Relaxed structures from a DFT study of a Ga vacancy near the interface of SiO2 on the polar faces of Al0.25Ga0.75N

They can include metastable forms and reference structures, such as a clean host or a free molecule. Learned potentials proposed many of the starting structures, and made any amorphous part.

A periodic cell (Al20Ga58H6N75O73Si33, charge +4, net moment 1 μB), relaxed in r2SCAN:
265
Lattice="11.4786 0 0 -0.4415 11.4701 0 0.8757 -0.6175 24.9292" pbc="T T T"
N 8.524 7.166 0.496
N 2.312 8.869 0.476
N 4.692 11.021 0.5
Ga 3.813 0.877 0.669
N 9.413 4.148 0.688
N 6.258 4.897 0.743
N 3.303 5.735 0.716
N 0.163 6.454 0.692
N 5.446 7.938 0.651
N 1.923 0.441 0.842
N 1.046 3.415 0.813
N 10.403 1.138 0.918
N 7.245 1.899 0.855
N 4.153 2.724 0.934
N 7.824 10.314 0.852
N 10.837 9.583 0.951
Ga 4.123 9.286 1.149
Ga 8.053 5.406 1.242
Ga 1.915 7.043 1.231
Ga 10.315 7.719 1.235
Ga 6.826 0.074 1.276
Ga 11.156 4.712 1.318
Al 5.034 6.18 1.347
Ga 7.247 8.501 1.278
Al 1.131 10.13 1.322
Al 0.628 1.678 1.419
Ga 9.038 2.39 1.393
Ga 2.777 4.001 1.379
Al 9.522 10.865 1.429
Ga 5.947 3.175 1.467
N 8.052 5.463 3.24
N 1.956 7.045 3.24
N 10.297 7.764 3.227
N 7.173 8.484 3.248
N 4.127 9.187 3.2
N 6.753 0.097 3.258
N 0.481 1.812 3.26
N 8.946 2.408 3.348
N 2.773 4.047 3.329
N 11.155 4.734 3.277
N 5.009 6.204 3.265
N 9.456 10.815 3.316
N 5.916 3.208 3.39
N 1.203 10.122 3.394
Ga 10.306 1.137 3.929
Ga 0.998 3.488 3.945
Ga 9.39 4.214 3.924
Al 6.358 5.006 3.916
Al 3.248 5.805 3.897
Ga 0.152 6.508 3.889
Ga 8.535 7.229 3.903
Al 5.471 7.932 3.871
Al 2.451 8.694 3.937
Ga 10.739 9.522 3.931
Ga 7.695 10.255 3.912
Ga 7.206 1.866 3.974
Ga 4.177 3.042 4.041
Ga 4.793 10.762 3.993
N 1.853 11.217 4.069
N 2.152 -0.106 5.31
N 6.309 4.948 5.808
N 3.231 5.725 5.798
N 5.417 8.005 5.777
N 2.429 8.667 5.828
N 10.727 9.482 5.845
N 10.289 1.096 5.862
N 7.165 1.819 5.898
N 4.077 2.627 5.853
N 0.979 3.472 5.875
N 9.43 4.205 5.874
N 0.178 6.457 5.857
N 8.509 7.228 5.853
N 7.618 10.299 5.864
N 4.618 10.966 5.869
Ga 3.751 0.816 6.415
Al 6.793 0.073 6.527
Ga 8.928 2.412 6.482
Ga 5.916 3.18 6.53
Ga 2.75 3.97 6.511
Al 11.146 4.74 6.481
Ga 8.064 5.454 6.543
Ga 5.008 6.226 6.536
Al 1.924 6.929 6.461
Ga 10.269 7.709 6.511
Ga 7.175 8.489 6.528
Al 4.146 9.194 6.511
Ga 1.008 9.854 6.477
Ga 9.41 10.762 6.501
Ga 0.361 1.845 6.593
N 3.64 0.862 8.338
N 1.923 6.939 8.336
N 6.749 0.092 8.396
N 0.642 1.561 8.412
N 8.966 2.369 8.386
N 5.849 3.205 8.447
N 2.802 3.907 8.408
N 11.175 4.654 8.352
N 10.273 7.757 8.439
N 4.171 9.214 8.389
N 1.065 10.082 8.387
N 9.426 10.75 8.409
N 8.023 5.427 8.482
N 5.05 6.229 8.511
N 7.126 8.466 8.476
Ga 10.266 1.069 9.036
Al 4.101 2.654 8.957
Ga 0.118 6.455 8.998
Ga 2.374 8.73 8.97
Al 1.956 0.344 9.061
Ga 7.197 1.89 9.073
Ga 1.029 3.402 9.096
Ga 9.405 4.155 9.057
Ga 3.267 5.681 9.09
Ga 8.506 7.225 9.148
Ga 10.766 9.526 9.135
Ga 7.648 10.258 9.058
Ga 4.549 11.025 9.058
Al 6.309 4.936 9.171
Al 5.42 7.99 9.198
N 4.078 2.7 10.777
N 10.296 1.102 10.908
N 0.15 6.474 10.904
N 2.347 8.668 10.885
N 1.996 0.379 10.988
N 7.25 1.903 11.003
N 0.983 3.288 11.007
N 9.428 4.087 10.957
N 7.695 10.276 10.954
N 4.521 11.017 11.021
N 6.308 4.912 11.114
N 3.19 5.703 11.05
N 8.527 7.23 11.076
N 10.831 9.575 11.109
N 5.333 8.066 11.165
Al 1.865 6.938 11.287
Ga 6.789 0.095 11.558
Ga 3.81 0.998 11.585
Al 0.55 1.511 11.595
Al 9.017 2.353 11.606
Ga 5.806 3.065 11.618
Ga 11.19 4.656 11.565
Ga 9.428 10.816 11.636
Ga 2.749 3.867 11.687
Ga 8.146 5.399 11.693
Ga 7.206 8.528 11.733
Al 3.933 9.329 11.693
Ga 1.184 10.053 11.655
Ga 4.969 6.201 11.844
Ga 10.323 7.731 11.788
O 5.032 1.941 13.036
O 2.638 9.794 13.111
O 11.718 0.874 13.188
H 2.793 3.725 13.198
O 6.941 -0.081 13.318
O 9.342 2.107 13.28
O 11.421 5.131 13.288
H 10.531 7.855 13.299
O 8.74 5.219 13.384
O 7.518 8.893 13.489
O 4.991 5.989 13.648
O 9.083 11.009 13.743
Si 10.315 1.048 14.002
Si 7.484 10.386 14.086
Si 10.123 5.214 14.235
O 3.264 7.692 14.507
Si 5.19 2.265 14.662
O 6.387 3.389 14.736
Si 2.996 9.273 14.685
O 4.398 10.025 14.882
Si 4.116 6.359 14.962
O 3.725 2.737 15.145
O 10.167 3.963 15.233
O 2.967 5.241 15.249
O 10.114 6.537 15.188
O 10.651 1.426 15.526
O 5.588 1.003 15.566
O 6.9 10.465 15.598
O 1.156 3.222 15.707
Si 2.682 3.757 15.848
O 7.759 5.59 15.848
O 1.913 9.519 15.846
Si 5.344 10.903 15.867
Si 7.11 4.079 16.04
Si 11.077 2.927 16.052
O 5.006 6.632 16.323
Si 8.944 6.666 16.292
O 8.651 8.266 16.51
O 8.116 3.021 16.735
O 10.945 9.636 16.655
O 5.89 4.306 17.084
Si 0.985 9.377 17.19
O 4.808 10.562 17.344
O 2.974 3.789 17.413
Si 9.493 9.383 17.352
O 10.603 3.052 17.602
Si 5.568 5.795 17.641
O 8.648 10.745 17.621
O 9.454 6.168 17.746
O 1.103 7.92 17.933
Si 9.038 2.968 18.082
O 1.443 10.518 18.273
O 6.908 6.294 18.46
O 4.384 5.659 18.723
Si 3.139 4.62 18.766
Si 5.358 -0.464 18.895
Si 8.471 0.03 18.938
O 8.842 1.588 18.877
Si 8.404 5.776 18.92
O 9.887 8.899 18.858
O 1.832 5.535 19.027
O 6.897 -0.115 19.121
O 8.541 4.165 19.075
O 4.501 0.895 19.164
Si 1.385 7.061 19.3
Si 1.676 -0.365 19.781
O 3.425 3.446 19.835
O 4.448 9.727 19.804
O 2.079 1.193 19.964
Si 3.562 1.863 20.076
O 2.58 7.821 20.091
Si 9.941 9.836 20.188
O 11.191 10.853 20.233
O 8.879 6.488 20.296
O 11.566 6.899 20.282
O 8.646 10.783 20.265
Si 3.261 9.133 20.725
O 2.161 10.314 20.86
Si 10.168 7.128 21.035
O 9.997 8.716 21.345
O 4.259 1.881 21.558
O 5.851 -0.206 21.994
O 3.66 8.736 22.282
Si 5.278 1.176 22.54
O 10.136 6.443 22.56
O 6.21 8.578 23.036
O 5.355 4.178 23.248
O 11.515 4.22 23.295
O 1.576 7.298 23.257
Ga 6.166 10.317 23.288
O 6.419 1.937 23.412
O 10.153 1.886 23.408
O 8.808 4.115 23.387
O 2.755 4.689 23.358
O 7.422 6.204 23.399
O 1.543 0.907 23.459
O 4.688 6.618 23.532
Si 2.693 8.387 23.536
O 7.862 10.884 23.542
Ga 1.182 5.562 23.636
O 8.737 8.287 23.609
O 4.157 0.537 23.727
Ga 7.044 3.757 23.689
Si 8.989 6.697 23.663
O 1.915 9.832 23.695
O 10.43 10.295 23.696
Ga 11.273 0.582 23.837
Si 10.222 3.44 23.79
Si 4.206 5.086 23.826
Si 6.181 7.213 23.785
Si 2.65 -0.091 23.965
Si 8.939 9.81 24.001
H 1.943 2.822 24.716
H 8.099 1.279 24.756
H 5.183 2.298 24.858
H 11.71 9.068 24.855

A periodic cell (Al20Ga58H6N75O73Si33, charge +3), relaxed in r2SCAN:
265
Lattice="11.4786 0 0 -0.4415 11.4701 0 0.8757 -0.6175 24.9292" pbc="T T T"
N 8.525 7.172 0.502
N 2.308 8.876 0.483
N 4.688 11.027 0.506
Ga 3.798 0.88 0.684
N 9.415 4.15 0.694
N 6.258 4.899 0.75
N 3.302 5.735 0.722
N 0.164 6.452 0.703
N 5.446 7.94 0.659
N 1.913 0.447 0.844
N 1.042 3.402 0.831
N 10.409 1.136 0.922
N 7.248 1.903 0.861
N 4.154 2.726 0.943
N 7.826 10.319 0.855
N 10.839 9.59 0.959
Ga 8.056 5.407 1.25
Ga 1.914 7.045 1.241
Ga 10.32 7.725 1.245
Ga 4.12 9.289 1.157
Ga 6.827 0.08 1.282
Ga 11.161 4.705 1.339
Ga 7.249 8.508 1.288
Al 1.131 10.143 1.346
Ga 9.049 2.387 1.411
Ga 2.768 3.997 1.392
Al 5.032 6.18 1.355
Al 9.523 10.874 1.444
Al 0.621 1.676 1.522
Ga 5.948 3.175 1.477
N 8.05 5.468 3.244
N 1.958 7.048 3.246
N 10.3 7.775 3.235
N 4.13 9.187 3.205
N 6.748 0.1 3.262
N 0.568 1.737 3.324
N 2.769 4.055 3.335
N 11.159 4.743 3.291
N 5.008 6.208 3.271
N 7.174 8.49 3.255
N 9.455 10.826 3.326
N 8.942 2.411 3.357
N 5.909 3.209 3.398
N 1.214 10.12 3.408
Ga 10.369 1.168 3.912
Ga 0.981 3.43 3.929
Ga 9.397 4.213 3.921
Al 6.357 5.005 3.918
Al 3.244 5.802 3.9
Ga 0.15 6.505 3.891
Ga 8.539 7.233 3.903
Al 5.473 7.935 3.874
Al 2.452 8.696 3.943
Ga 10.745 9.541 3.931
Ga 7.701 10.267 3.915
Ga 7.212 1.87 3.974
Ga 4.163 3.039 4.038
Ga 4.785 10.768 3.995
N 1.881 11.215 4.091
N 2.18 -0.121 5.335
N 6.309 4.948 5.811
N 3.233 5.725 5.803
N 5.42 8.004 5.78
N 2.434 8.66 5.837
N 10.73 9.486 5.848
N 10.283 1.099 5.865
N 7.163 1.819 5.9
N 4.077 2.623 5.855
N 0.978 3.481 5.879
N 9.429 4.208 5.876
N 0.179 6.462 5.863
N 8.51 7.23 5.855
N 7.619 10.3 5.869
N 4.625 10.963 5.874
Ga 3.747 0.809 6.408
Al 6.795 0.074 6.524
Ga 8.931 2.41 6.473
Ga 5.912 3.177 6.524
Ga 2.744 3.967 6.504
Al 11.149 4.739 6.475
Ga 8.066 5.454 6.54
Ga 5.008 6.224 6.534
Al 1.925 6.927 6.462
Ga 10.271 7.713 6.507
Ga 7.178 8.491 6.526
Al 4.149 9.193 6.51
Ga 1.011 9.854 6.475
Ga 9.413 10.772 6.493
Ga 0.366 1.844 6.57
N 3.642 0.859 8.337
N 11.175 4.656 8.35
N 1.924 6.937 8.341
N 6.75 0.091 8.396
N 0.644 1.56 8.401
N 8.964 2.369 8.382
N 5.849 3.205 8.445
N 2.804 3.905 8.407
N 10.272 7.757 8.438
N 4.173 9.212 8.391
N 1.067 10.08 8.389
N 9.426 10.749 8.407
N 8.023 5.427 8.48
N 5.051 6.229 8.512
N 7.127 8.466 8.476
Ga 10.27 1.072 9.022
Al 4.102 2.652 8.951
Ga 0.116 6.452 8.993
Ga 2.375 8.729 8.965
Al 1.955 0.344 9.053
Ga 7.199 1.892 9.066
Ga 1.027 3.401 9.086
Ga 9.406 4.153 9.051
Ga 3.268 5.677 9.085
Ga 8.506 7.223 9.145
Ga 10.765 9.525 9.127
Ga 7.65 10.258 9.052
Ga 4.549 11.025 9.053
Al 6.311 4.935 9.168
Al 5.422 7.989 9.195
N 4.079 2.697 10.773
N 10.296 1.101 10.899
N 9.427 4.085 10.947
N 0.148 6.473 10.9
N 2.348 8.666 10.883
N 1.995 0.377 10.984
N 7.249 1.901 10.998
N 0.983 3.287 11.001
N 3.191 5.702 11.049
N 7.694 10.275 10.951
N 4.521 11.015 11.019
N 6.307 4.911 11.111
N 8.527 7.229 11.072
N 10.831 9.572 11.103
N 5.334 8.064 11.165
Al 1.864 6.934 11.275
Ga 6.79 0.095 11.552
Ga 3.808 0.995 11.574
Al 0.549 1.512 11.586
Al 9.018 2.356 11.594
Ga 5.807 3.065 11.61
Ga 11.184 4.654 11.563
Ga 1.182 10.049 11.642
Ga 9.429 10.816 11.62
Ga 2.746 3.865 11.681
Ga 8.153 5.391 11.696
Ga 7.21 8.523 11.729
Al 3.934 9.326 11.688
Ga 4.971 6.196 11.839
Ga 10.322 7.726 11.785
O 5.034 1.945 13.036
O 2.643 9.786 13.112
O 11.715 0.879 13.182
H 2.799 3.723 13.192
O 6.937 -0.08 13.315
O 9.335 2.104 13.269
O 11.413 5.13 13.285
H 10.532 7.858 13.295
O 8.72 5.235 13.387
O 7.512 8.894 13.488
O 4.989 5.988 13.646
O 9.081 11.009 13.741
Si 10.311 1.049 13.992
Si 7.484 10.388 14.079
Si 10.102 5.216 14.22
O 3.269 7.689 14.521
Si 5.188 2.265 14.661
O 6.383 3.391 14.743
Si 2.997 9.27 14.685
O 4.396 10.026 14.89
Si 4.12 6.355 14.963
O 3.723 2.733 15.148
O 10.154 3.963 15.224
O 10.113 6.532 15.192
O 2.97 5.238 15.252
O 10.647 1.427 15.516
O 5.586 1.003 15.567
O 6.902 10.468 15.594
O 1.149 3.225 15.698
Si 2.676 3.754 15.844
O 1.908 9.515 15.843
O 7.754 5.587 15.875
Si 5.347 10.904 15.869
Si 11.068 2.933 16.037
Si 7.111 4.075 16.047
O 5.012 6.622 16.326
Si 8.949 6.659 16.294
O 8.648 8.26 16.514
O 8.112 3.01 16.738
O 10.942 9.632 16.658
O 5.889 4.294 17.095
Si 0.983 9.373 17.188
O 4.818 10.561 17.348
O 2.963 3.783 17.411
Si 9.489 9.377 17.354
O 10.602 3.05 17.592
Si 5.571 5.786 17.646
O 8.644 10.74 17.623
O 9.457 6.17 17.754
O 1.101 7.918 17.936
Si 9.04 2.963 18.079
O 1.447 10.517 18.266
O 6.906 6.285 18.474
O 4.379 5.653 18.72
Si 3.135 4.613 18.764
Si 8.473 0.027 18.942
O 8.848 1.584 18.878
Si 8.407 5.773 18.923
O 9.882 8.893 18.86
Si 4.92 11 18.901
O 1.829 5.53 19.027
O 6.899 -0.115 19.13
O 8.546 4.16 19.072
O 4.503 0.889 19.164
Si 1.384 7.057 19.303
Si 1.678 -0.371 19.777
O 3.425 3.439 19.831
O 4.45 9.721 19.807
O 2.082 1.187 19.96
Si 3.565 1.857 20.08
O 2.585 7.813 20.088
Si 9.943 9.831 20.189
O 11.192 10.848 20.218
O 8.881 6.481 20.301
O 11.566 6.895 20.285
O 8.649 10.779 20.267
Si 3.262 9.124 20.73
O 2.16 10.303 20.851
Si 10.169 7.123 21.043
O 10.002 8.711 21.343
O 4.264 1.877 21.557
O 5.84 -0.217 22.014
O 3.654 8.725 22.285
Si 5.272 1.171 22.553
O 10.132 6.445 22.566
O 6.205 8.582 23.048
O 5.355 4.176 23.256
O 11.508 4.232 23.295
O 1.57 7.301 23.268
Ga 6.154 10.32 23.325
O 1.542 0.907 23.433
O 6.42 1.934 23.412
O 10.165 1.889 23.409
O 8.806 4.109 23.392
O 2.758 4.697 23.355
O 7.424 6.21 23.406
O 4.693 6.616 23.539
Si 2.684 8.394 23.547
O 8.295 -0.584 23.55
O 8.736 8.295 23.61
O 4.15 0.55 23.738
Ga 7.044 3.752 23.703
Ga 1.184 5.561 23.656
Si 8.989 6.707 23.674
O 1.917 9.842 23.686
O 10.425 10.302 23.676
Si 10.224 3.439 23.799
Si 4.207 5.086 23.836
Si 6.182 7.216 23.797
Ga 11.283 0.587 23.869
Si 2.638 -0.079 23.981
Si 8.941 9.82 24.004
H 1.931 2.783 24.734
H 8.106 1.283 24.763
H 5.177 2.3 24.868
H 11.714 9.08 24.863

A periodic cell (Al20Ga58H6N75O73Si33, charge +3), relaxed in r2SCAN:
265
Lattice="11.4786 0 0 -0.4415 11.4701 0 0.8757 -0.6175 24.9292" pbc="T T T"
H 4.168 2.576 0.021
N 2.274 8.823 0.424
N 8.452 7.145 0.485
N 9.374 4.133 0.682
N 3.278 5.698 0.734
N 0.128 6.448 0.697
N 5.382 7.904 0.707
N 4.543 11.073 0.674
Al 0.542 1.675 0.758
N 1.034 3.46 0.807
N 6.205 4.862 0.756
N 10.711 9.549 0.806
N 1.861 0.36 0.864
N 7.185 1.875 0.884
N 7.731 10.295 0.856
N 10.303 1.126 0.952
N 4.085 2.616 1.04
Ga 7.996 5.389 1.246
Ga 10.251 7.705 1.214
Ga 4.052 9.273 1.218
Ga 11.113 4.717 1.309
Ga 1.893 7.028 1.259
Ga 7.183 8.475 1.298
Al 1.008 10.006 1.33
Ga 6.741 0.058 1.365
Ga 3.628 0.792 1.439
Ga 8.96 2.391 1.396
Ga 2.791 3.971 1.421
Al 5 6.155 1.381
Al 9.451 10.821 1.403
Ga 5.876 3.143 1.49
N 1.052 9.791 3.14
N 8.028 5.419 3.243
N 10.227 7.694 3.202
N 4.088 9.207 3.243
N 6.707 0.075 3.328
N 8.932 2.401 3.347
N 11.144 4.667 3.264
N 5.016 6.201 3.288
N 1.978 6.954 3.261
N 7.135 8.451 3.258
N 9.401 10.738 3.285
N 5.891 3.192 3.415
N 2.829 3.998 3.363
N 3.534 0.834 3.538
Ga 10.823 9.484 3.827
Ga 9.37 4.206 3.947
Al 6.326 4.973 3.936
Al 3.295 5.776 3.92
Ga 0.149 6.534 3.859
Ga 8.498 7.2 3.898
Al 5.413 7.968 3.884
Al 2.344 8.743 3.855
Ga 7.599 10.212 3.923
Ga 9.993 0.988 3.978
Ga 7.145 1.853 3.996
Ga 4.148 2.74 4.029
Ga 1.103 3.762 4.032
Ga 4.547 10.939 4.002
N 2.268 0.858 4.154
N 2.194 0.684 5.419
N 10.359 1.097 5.813
N 6.353 4.973 5.826
N 3.261 5.742 5.817
N 0.2 6.449 5.838
N 5.429 8.014 5.796
N 2.433 8.723 5.81
N 10.79 9.508 5.793
N 7.221 1.826 5.918
N 4.176 2.686 5.928
N 1.018 3.471 5.871
N 9.461 4.211 5.877
N 8.534 7.24 5.852
N 7.657 10.297 5.873
N 4.66 10.971 5.933
Ga 0.623 1.657 6.411
Al 1.953 6.944 6.439
Al 6.824 0.069 6.53
Ga 3.875 0.862 6.514
Ga 8.997 2.414 6.486
Ga 5.967 3.21 6.545
Ga 2.833 3.975 6.523
Al 11.177 4.722 6.49
Ga 8.095 5.469 6.549
Ga 5.042 6.241 6.545
Ga 10.298 7.716 6.48
Ga 7.19 8.492 6.531
Al 4.173 9.228 6.507
Ga 1.024 9.767 6.527
Ga 9.456 10.742 6.478
N 0.707 1.554 8.328
N 11.217 4.665 8.348
N 1.958 6.957 8.323
N 6.798 0.1 8.407
N 3.709 0.881 8.418
N 9.022 2.372 8.38
N 2.841 3.918 8.422
N 10.316 7.771 8.416
N 4.208 9.22 8.4
N 1.109 10.094 8.397
N 9.475 10.76 8.387
N 5.909 3.221 8.471
N 8.068 5.439 8.485
N 5.088 6.237 8.524
N 7.165 8.476 8.481
Ga 10.353 1.088 8.987
Al 4.156 2.677 8.979
Ga 9.449 4.162 9.05
Ga 0.158 6.464 8.985
Ga 2.426 8.733 8.979
Ga 7.695 10.273 9.047
Al 2.004 0.368 9.061
Ga 7.249 1.899 9.07
Ga 1.059 3.381 9.053
Ga 3.298 5.692 9.089
Ga 8.549 7.236 9.14
Ga 10.798 9.534 9.131
Ga 4.601 11.029 9.077
Al 6.354 4.948 9.18
Al 5.457 7.999 9.199
N 4.123 2.723 10.797
N 10.348 1.11 10.873
N 9.466 4.095 10.943
N 0.186 6.483 10.892
N 2.386 8.676 10.893
N 7.74 10.285 10.947
N 2.036 0.388 10.989
N 7.294 1.911 11.002
N 1.018 3.29 10.979
N 4.565 11.022 11.04
N 6.349 4.927 11.121
N 3.225 5.717 11.053
N 8.573 7.24 11.067
N 10.872 9.581 11.099
N 5.374 8.075 11.169
Al 1.897 6.945 11.288
Ga 6.835 0.106 11.555
Ga 3.853 1.01 11.579
Al 0.59 1.522 11.583
Al 9.067 2.361 11.578
Ga 5.855 3.078 11.621
Ga 11.226 4.66 11.552
Ga 9.473 10.832 11.607
Ga 2.776 3.877 11.677
Ga 8.194 5.402 11.693
Ga 7.252 8.533 11.721
Al 3.975 9.337 11.699
Ga 1.221 10.065 11.65
Ga 5.008 6.209 11.84
Ga 10.363 7.735 11.783
O 5.077 1.939 13.037
O 2.663 9.8 13.118
O 11.754 0.881 13.177
H 2.791 3.733 13.189
O 6.98 -0.077 13.315
O 9.381 2.106 13.254
O 11.437 5.141 13.277
H 10.585 7.87 13.292
O 8.745 5.243 13.386
O 7.559 8.895 13.48
O 5.012 6.012 13.647
O 9.123 11.011 13.733
Si 10.349 1.05 13.985
Si 7.528 10.388 14.071
Si 10.128 5.225 14.216
O 3.271 7.698 14.527
Si 5.217 2.261 14.66
O 6.405 3.394 14.741
Si 3.011 9.281 14.692
O 4.419 10.024 14.891
Si 4.131 6.364 14.957
O 3.746 2.726 15.134
O 10.178 3.97 15.218
O 2.985 5.236 15.222
O 10.132 6.54 15.191
O 10.67 1.43 15.512
O 5.618 1 15.568
O 6.939 10.461 15.582
O 1.169 3.222 15.681
Si 2.696 3.753 15.817
O 1.918 9.534 15.847
O 7.769 5.595 15.87
Si 5.386 10.899 15.859
Si 11.088 2.936 16.03
Si 7.128 4.084 16.044
O 5.014 6.623 16.326
Si 8.964 6.667 16.29
O 8.661 8.267 16.516
O 10.936 9.666 16.643
O 8.13 3.019 16.734
O 5.902 4.298 17.09
Si 0.972 9.388 17.18
O 4.883 10.543 17.342
O 2.985 3.793 17.381
Si 9.491 9.394 17.353
O 10.621 3.053 17.586
Si 5.572 5.785 17.643
O 8.624 10.74 17.637
O 9.465 6.176 17.752
O 1.064 7.923 17.912
Si 9.059 2.968 18.076
O 1.43 10.522 18.271
O 6.908 6.285 18.468
Si 3.126 4.62 18.738
O 4.378 5.651 18.716
O 8.868 1.591 18.878
Si 8.409 5.776 18.916
O 9.91 8.92 18.856
Si 4.934 11 18.891
Si 8.474 0.038 18.959
O 1.812 5.533 18.981
O 4.478 0.875 19.097
O 8.562 4.165 19.069
O 6.899 -0.082 19.172
Si 1.363 7.056 19.273
Si 1.695 -0.377 19.789
O 3.387 3.438 19.799
O 4.461 9.716 19.786
O 2.105 1.176 20.006
Si 3.591 1.861 20.046
O 2.579 7.814 20.024
Si 9.959 9.839 20.197
O 8.872 6.493 20.291
O 11.559 6.882 20.28
O 8.67 10.794 20.277
O 11.212 10.855 20.265
Si 3.276 9.099 20.7
O 2.18 10.283 20.844
Si 10.161 7.12 21.041
O 10.01 8.708 21.34
O 4.379 1.927 21.465
O 5.755 -0.257 22.102
O 3.668 8.637 22.228
Si 5.244 1.184 22.567
O 10.082 6.44 22.564
O 5.31 4.15 23.24
O 1.554 7.286 23.21
O 10.129 1.927 23.335
O 11.477 4.241 23.301
O 6.095 8.649 23.258
O 6.429 1.919 23.416
O 8.755 4.136 23.407
O 2.711 4.641 23.404
O 7.339 6.224 23.4
O 4.634 6.584 23.545
Si 2.716 8.333 23.513
Ga 5.963 10.392 23.544
O 8.158 -0.569 23.611
Ga 1.159 5.574 23.648
O 8.668 8.281 23.579
O 1.982 9.821 23.599
O 10.273 10.287 23.62
O 4.067 0.7 23.687
Ga 6.987 3.713 23.716
Si 8.914 6.69 23.656
Ga 11.096 0.533 23.768
O 1.466 0.822 23.819
Si 10.177 3.469 23.786
Si 4.173 5.047 23.852
Si 6.104 7.213 23.854
Si 2.771 -0.159 24.009
Si 8.786 9.8 24.007
H 2.013 3.043 24.726
H 11.543 9.007 24.713
H 8.005 1.228 24.787
